According to PBE, orthorhombic CaSi4 in Fmmm has a formation energy of -0.1 eV/atom.

At the PBEsol level, a (11-20) slab of trigonal Cd2Be2S3Te in P3m1 (thickness t = 5.9 Å) shows a calculated min. direct gap of 1.975 eV.

At the PBEsol level, a (11-20) slab of rhombohedral CdPb in R-3m (thickness t = 8.5 Å) shows a workfunction of 3.9 eV.

At the PBE+D3(BJ) level, a two-dimensional crystal of monoclinic HfSn2S6 in C2/m (N = 2 layers) shows a me* of 1.09 m₀.

According to GFN1-xTB (tight binding), In3AlN4 in Cm has an atomic volume of 16 Å^3/atom.

At the HSE06 level, a neutral vacancy on the aluminum sublattice (V_{Al}) (site 1 of 4) in monoclinic Al6As3SbP2 in Cm (36 atoms per supercell) shows a calculated occupied-unoccupied gap of 0.000 eV.

At the HSE06@PBE level, In2Ga3As5 in C2 shows a calculated bandgap of 0.7 eV. Experimentally, Ga0.6In0.4As (alloy, F-43m) has a band gap of 0.9 eV (polycrystal, direct, n-type, extrapolated to 0 K, optical absorption).

At the MACE-MPA-0 (machine-learned potential) level, TiTa2Si6 in C222 (remark: without LO-TO splitting) shows a highest optical phonon frequency at Γ of 409 cm^-1.

At the optB88-vdW level, a neutral vacancy on the sulfur sublattice (V_{S}) (next to 1 Hg and 3 Zn) in trigonal Hg2Zn2S3Se in P3m1 (32 atoms per supercell) shows a calculated occupied-unoccupied gap of 0.020 eV.

According to PBE, a (100) slab of orthorhombic Sn2SSe in Pmn2_1 (thickness t = 6.2 Å) has an ionization potential (IP) of 5.1 eV.

At the PBEsol level, a two-dimensional crystal of TiZr2S6 shows a formation energy of -1.5 eV/atom.

At the LDA level, a (110) slab of tetragonal TaNbC2 in P4/mmm (thickness t = 6.6 Å) shows a nearest-neighbor distance averaged over all atoms of 2.141 angstrom, a film thickness t from the outermost nuclear positions of 4.585 angstrom and a shortest interatomic distance of 2.063 angstrom.

According to revPBE, a neutral C vacancy (site 3 of 6) in SnSi5C6 in Cm (36-atom cell, from the pure elements) (remark: doubtful: it includes the strain energy of another functional's geometry) has a formation energy of 4.1 eV.

According to PBE, tetragonal CsKH2F4 in I422 (remark: doubtful: it includes the strain energy of another functional's geometry) has a formation energy of -2.2 eV/atom.

According to PBE+D3(BJ), a (100) slab of rutile GeO2 in P4_2/mnm (thickness t = 11.1 Å) (remark: doubtful: it includes the strain energy of another functional's geometry) has a γ_surf of 1.3 J/m².

At the r²SCAN level, substitutional sulfur on the chlorine site (S_{Cl}) in hexagonal RbVCl3 in P6_3/mmc (S doping level: 8.33%) shows a total spin moment per cell of 11 μB and a maximum atom-resolved spin moment of 2.570 μB.